formula	symmetry	theory	remark	result
SmRhGe	Pnma	DFT-PBE	4f moments left out	net magnetic moment 0.00 μB/atom
LiSnBO₃	P-1	DFT-r2SCAN	-	density 3.69 g/cm³; energy above competing phases 15 meV/atom; cohesive energy 5.42 eV/atom
BiCu₂F₇	C2/c	DFT-r2SCAN	-	density 5.06 g/cm³; cohesive energy 3.69 eV/atom
Mn₂Fe₃ZnGe₂	R3m	DFT-PBE	-	largest atomic moment 2.72 μB; magnetisation 0.17 T; size of the spin polarisation at Fermi level 4 %; lead of parallel spins over the best other order -14 meV per magnetic atom
CaLaAs	I4/mmm	DFT-HSE06	-	calculated band gap 0.00 eV
Cs₃RbBr₄	Pm-3m	HSEsol	-	calculated least direct gap 5.38 eV; density 3.68 g/cm³; energy above competing phases 7 meV/atom
KCu₂NbSe₄	Ama2	DFT-HSE06	-	calculated band gap 2.27 eV
ScPd₆Be	P4/mmm	DFT-r2SCAN	-	formation energy -0.49 eV/atom